{"formula": "H6O2ICl", "sg": "R3m, #160", "xc": "vdW-DF-C09", "remark": "doubtful: it relaxed to a cell whose proportions differ from the given one's by over 8%", "elastic constant C33 [GPa]": 13.08, "elastic constant C44 [GPa]": 11.96, "highest zone-centre vibration of the computed cell [cm⁻¹]": 2798, "Poisson's ratio (Hill average)": 0.269}
{"formula": "Al2SbBi", "sg": "I-42d, #122", "xc": "r2SCAN", "elastic constant C33 [GPa]": 77.14, "elastic constant C44 [GPa]": 37.56, "Poisson's ratio (Hill average)": 0.255, "longitudinal speed of sound in a polycrystal [km/s]": 4.148, "transverse speed of sound in a polycrystal [km/s]": 2.379, "elastic Debye temperature [K]": 251.0}
{"formula": "CaIr2SiSn", "sg": "I4mm, #107", "xc": "HSE06", "elastic constant C33 [GPa]": 171.1, "elastic constant C44 [GPa]": 64.24, "Poisson's ratio (Hill average)": 0.251, "longitudinal speed of sound in a polycrystal [km/s]": 4.694, "transverse speed of sound in a polycrystal [km/s]": 2.705, "elastic Debye temperature [K]": 335.7}
{"formula": "GaGe2Sb", "sg": "I-42d", "xc": "PBEsol", "elastic constant C33 [GPa]": 89.64, "elastic constant C44 [GPa]": 42.46, "Poisson's ratio (Hill average)": 0.246, "Vickers hardness (empirical estimate) [GPa]": 5.156, "longitudinal speed of sound in a polycrystal [km/s]": 4.331, "transverse speed of sound in a polycrystal [km/s]": 2.514}
{"formula": "Sn3NbS2Se3", "sg": "P3m1", "xc": "rVV10", "elastic constant C33 [GPa]": 37.26, "elastic constant C44 [GPa]": 7.04, "Poisson's ratio (Hill average)": 0.329}
{"formula": "Ca2InIO6", "sg": "R3, #146", "xc": "LC-ωPBE", "elastic constant C33 [GPa]": 110.5, "elastic constant C44 [GPa]": 31.24, "Poisson's ratio (Hill average)": 0.318, "longitudinal speed of sound in a polycrystal [km/s]": 5.189, "transverse speed of sound in a polycrystal [km/s]": 2.681, "elastic Debye temperature [K]": 359.5}
{"formula": "LiNbO3-type magnesium metastannate", "xc": "r2SCAN", "elastic constant C33 [GPa]": 289.1, "elastic constant C44 [GPa]": 103.3, "Poisson's ratio (Hill average)": 0.263, "longitudinal speed of sound in a polycrystal [km/s]": 7.378, "transverse speed of sound in a polycrystal [km/s]": 4.185, "elastic Debye temperature [K]": 620.6}
{"formula": "MgPd2Ag3", "sg": "P6/mmm, #191", "xc": "HSEsol", "elastic constant C33 [GPa]": 209.2, "elastic constant C44 [GPa]": 38.40, "Poisson's ratio (Hill average)": 0.340, "longitudinal speed of sound in a polycrystal [km/s]": 4.278, "transverse speed of sound in a polycrystal [km/s]": 2.108, "elastic Debye temperature [K]": 267.8}
{"formula": "Ru5Cu", "sg": "P-6m2, #187", "xc": "PBEsol", "elastic constant C33 [GPa]": 521.8, "elastic constant C44 [GPa]": 115.5, "Drude plasma energy (mean over directions) [eV]": 6.688, "Drude plasma energy (in the basal plane) [eV]": 7.460, "Drude plasma energy (along c) [eV]": 4.786, "resistivity times mean free path, ρλ (mean over directions) [10⁻¹⁶ Ω m²]": 6.014}
{"formula": "Al2TeSe4", "sg": "I4/m, #87", "xc": "LDA", "elastic constant C33 [GPa]": 93.31, "elastic constant C44 [GPa]": 21.34, "Poisson's ratio (Hill average)": 0.164, "longitudinal speed of sound in a polycrystal [km/s]": 3.485, "transverse speed of sound in a polycrystal [km/s]": 2.208, "elastic Debye temperature [K]": 248.5}
{"formula": "MgNiP", "sg": "I4/mmm", "xc": "PBEsol", "elastic constant C33 [GPa]": 208.0, "elastic constant C44 [GPa]": 55.67, "Drude plasma energy (mean over directions) [eV]": 4.116, "Drude plasma energy (in the basal plane) [eV]": 4.597, "Drude plasma energy (along c) [eV]": 2.924, "resistivity times mean free path, ρλ (mean over directions) [10⁻¹⁶ Ω m²]": 18.57}
{"formula": "BaZnGaSn2", "sg": "I-4m2, #119", "xc": "PBEsol", "elastic constant C33 [GPa]": 76.48, "elastic constant C44 [GPa]": 29.39, "Drude plasma energy (mean over directions) [eV]": 4.132, "Drude plasma energy (in the basal plane) [eV]": 4.868, "Drude plasma energy (along c) [eV]": 1.956, "resistivity times mean free path, ρλ (mean over directions) [10⁻¹⁶ Ω m²]": 27.16}
{"formula": "AgRb2GaF6", "sg": "P-3m1, #164", "xc": "PBEsol", "elastic constant C33 [GPa]": 68.02, "elastic constant C44 [GPa]": 3.80, "Poisson's ratio (Hill average)": 0.278, "longitudinal speed of sound in a polycrystal [km/s]": 2.648, "transverse speed of sound in a polycrystal [km/s]": 1.469, "elastic Debye temperature [K]": 183.1}
{"formula": "KBSiS4", "sg": "I-4, #82", "xc": "PBEsol", "elastic constant C33 [GPa]": 50.27, "elastic constant C44 [GPa]": 4.30, "Poisson's ratio (Hill average)": 0.379}
{"formula": "PtNiSi", "sg": "P3m1, #156", "xc": "PBEsol", "elastic constant C33 [GPa]": 186.2, "elastic constant C44 [GPa]": 61.54, "Drude plasma energy (mean over directions) [eV]": 5.332, "Drude plasma energy (in the basal plane) [eV]": 5.429, "Drude plasma energy (along c) [eV]": 5.134, "resistivity times mean free path, ρλ (mean over directions) [10⁻¹⁶ Ω m²]": 11.12}
{"formula": "Ba2Mg3Si", "sg": "R-3m, #166", "xc": "PBEsol", "elastic constant C33 [GPa]": 53.43, "elastic constant C44 [GPa]": 20.17, "Drude plasma energy (mean over directions) [eV]": 3.608, "Drude plasma energy (in the basal plane) [eV]": 2.941, "Drude plasma energy (along c) [eV]": 4.665, "resistivity times mean free path, ρλ (mean over directions) [10⁻¹⁶ Ω m²]": 19.95}
{"formula": "PtAl4Si", "sg": "P4/mmm, #123", "xc": "PBEsol", "elastic constant C33 [GPa]": 142.5, "elastic constant C44 [GPa]": 79.14, "Poisson's ratio (Hill average)": 0.310, "longitudinal speed of sound in a polycrystal [km/s]": 5.716, "transverse speed of sound in a polycrystal [km/s]": 3.001, "elastic Debye temperature [K]": 386.0}